Calculated properties

- interstitial F at the Σ5 (310)[001] symmetric tilt grain boundary in fluorite CoSi2, one solute atom per 0.89 nm²: RPBE (remark: not checked against measurements) interstitial segregation energy from bulk CoSi2 at the lowest-energy segregation site (negative if exothermic) -2.45 eV